DFT results

According to r²SCAN+rVV10, Ge(100)-(2×1) slab, one OH plus one H per dimer, every OH on the same row side, after F substitution of 2.3 OH per square nanometre (1.28 nm² surface cell) (remark: from a provisional projection) has a mean ICOHP for F-Ge pairs where the added F binds to 1 Ge of -6.77 eV and a mean F-Ge bond order (ICOBI) for added F bonded to 1 Ge of 0.66.